Calculated properties

Q: What does DFT-r2SCAN give for tetragonal TlNi₂S₂ in I4/mmm, #139 (remark: the magnetic order is undecided)?
A: The net magnetic moment is 0.0 μB per atom.

Q: What does derived from VASP (r²SCAN) and from the RPA on formation and cohesion (on r²SCAN's orbitals) give for tetragonal CaHg₈ in I4/mmm, #139?
A: The disagreement between the RPA's formation energy and the functional's is 0.018 eV per atom.